DFT results

tetragonal Sc6In2O (space group P4/mmm, #123) | r²SCAN | mean atomic volume: 20 Å3/atom
trigonal Sc6Sn2O (space group P-3m1, #164), (10-10) surface | r²SCAN | γ_surf: 1.1 J/m^2